DFT results

[diffusion Monte Carlo on cohesion (with LDA's fixed nodes, against r²SCAN)] LiAlB4C4 (space group Cmce, no. 64): correction by diffusion Monte Carlo to the cohesive energy = -0.06 eV per atom
[r2SCAN] CeMnFeB6 (space group Imm2, no. 44), (112) surface plane: surface energy = 2.57 J/m2